crystal  symmetry  system  functional  volume [Å³ per atom]
ordered Zr$_{0.5}$Ti$_{0.5}$O$_2$  No. 65  uniaxial [001] strain of -1.5%  LDA  11.2
ordered W$_{0.25}$Mo$_{0.75}$N  No. 12  -  r²SCAN  10.1